Computed values

- amorphous In-Ga oxide (In:Ga = 1:2), Ga atom (bonded to 5 O; 3.01 Å from the defect) at interstitial H (charge -1; as H on metal; nearest metals In at 1.8 Å, In at 1.9 Å, Ga at 2.6 Å, Ga at 3.0 Å and Ga at 3.1 Å): LAK on r2SCAN geometries (remark: such values missed their lab check; a learned potential made the glass; usually not the lowest form at this charge; includes a lasting rearrangement of the glass) ⁷¹Ga NMR quadrupolar coupling parameter C_Q 7.4 MHz
- amorphous gallium-zinc oxide (2:1 Ga:Zn), Ga atom (bonded to 4 O; 1.95 Å from the defect) at an O vacancy (charge +2; the missing O was bonded to 2 Ga and 1 Zn; nearest metals Ga at 2.0 Å, Ga at 2.4 Å, Zn at 2.9 Å, Ga at 3.0 Å and Zn at 3.7 Å): HSE06 on r2SCAN geometries (remark: such values missed their lab check; a learned potential made the glass; includes a lasting rearrangement of the glass) ⁷¹Ga NMR quadrupolar coupling parameter C_Q -22.8 MHz
- amorphous Ga₂O₃, Ga atom (bonded to 5 O; 3.06 Å from the defect) at interstitial H (charge +1; as a hydroxyl; nearest metals Ga at 2.3 Å, Ga at 2.3 Å, Ga at 2.5 Å, Ga at 2.5 Å and Ga at 3.1 Å): DFT-r2SCAN (remark: such values missed their lab check; a learned potential made the glass) ⁷¹Ga NMR quadrupolar coupling parameter C_Q -19.1 MHz, quadrupolar asymmetry parameter ηQ 0.33
- amorphous gallium-zinc oxide (5:1 Ga:Zn), Ga atom (bonded to 5 O; 3.54 Å from the defect) at an O vacancy (charge 0; the missing O was bonded to 3 Ga and 1 Zn; nearest metals Ga at 1.4 Å, Ga at 1.8 Å, Zn at 2.6 Å, Ga at 2.8 Å and Ga at 3.5 Å): LAK on r2SCAN geometries (remark: such values missed their lab check; a learned potential made the glass; includes a lasting rearrangement of the glass) ⁷¹Ga NMR quadrupolar coupling parameter C_Q 21.1 MHz
- amorphous InGaZnO_x (In/Ga/Zn molar ratio 2/3/1), Ga atom (bonded to 4 O; to 5 O without the defect; 3.79 Å from the defect) at an O vacancy holding one H (charge -1; as H on metal; the missing O was bonded to 1 In, 1 Ga and 2 Zn; nearest metals Zn at 1.8 Å, Zn at 1.9 Å, Ga at 2.1 Å, In at 2.4 Å and In at 3.4 Å): HSE06 on r2SCAN geometries (remark: such values missed their lab check; a learned potential made the glass; metals trap two of the electrons, and in HSE06 such forms are almost never as stable as charge +1) ⁷¹Ga NMR quadrupolar coupling parameter C_Q -6.2 MHz
- amorphous indium-gallium oxide (1:5 In:Ga), Ga atom (bonded to 4 O; 3.33 Å from the defect) at an O vacancy (charge 0; the missing O was bonded to 1 In and 2 Ga; nearest metals Ga at 1.4 Å, In at 2.0 Å, Ga at 2.7 Å, Ga at 2.9 Å and Ga at 3.3 Å): LAK on r2SCAN geometries (remark: such values missed their lab check; a learned potential made the glass) ⁷¹Ga NMR quadrupolar coupling parameter C_Q -19.5 MHz
- amorphous gallium-zinc oxide (1:1 Ga:Zn), Ga atom (bonded to 4 O; 2.98 Å from the defect) at an O vacancy (charge +2; the missing O was bonded to 2 Ga and 1 Zn; nearest metals Ga at 3.0 Å, Zn at 3.0 Å, Ga at 3.0 Å, Ga at 3.0 Å and Ga at 3.7 Å): LAK on r2SCAN geometries (remark: such values missed their lab check; a learned potential made the glass; includes a lasting rearrangement of the glass) ⁷¹Ga NMR quadrupolar coupling parameter C_Q 15.9 MHz
- amorphous InGaZnO_x (In/Ga/Zn molar ratio 1/4/1), Ga atom (bonded to 5 O at 1.87 to 2.07 Å), defect-free, melt-quenched sample 4: DFT-r2SCAN (remark: such values missed their lab check; a learned potential made the glass) ⁷¹Ga NMR quadrupolar coupling parameter C_Q -18.8 MHz, quadrupolar asymmetry parameter ηQ 0.63
- amorphous indium-gallium oxide (1:1 In:Ga), Ga atom (bonded to 5 O; 3.48 Å from the defect) at an O vacancy with one H 2.1 Å away (charge -1; as H on metal; the missing O was bonded to 1 In and 2 Ga; the metals nearest to the vacant site are Ga at 1.4 Å, In at 1.7 Å, Ga at 2.5 Å, Ga at 3.4 Å and Ga at 3.4 Å): DFT-r2SCAN (remark: such values missed their lab check; a learned potential made the glass; the structure isn't a minimum in HSE06; metals trap two of the electrons, and in HSE06 such forms are almost never as stable as charge +1) ⁷¹Ga NMR quadrupolar coupling parameter C_Q 24.5 MHz, quadrupolar asymmetry parameter ηQ 0.72